DFT results

| compound | case | functional | remark | association energy (Ba_Hf⁰ + F_i⁻ ⇌ (Ba_Hf–F_i)⁻, isolated defects minus complex) [eV] |
|---|---|---|---|---|
| monoclinic HfO2 | F interstitial next to Hf-site Ba | PBE0 | Ba_Hf–F_i can rearrange into a lower defect; the host may rearrange around Ba_Hf(0); F_i can rearrange into a lower defect | 1.83 |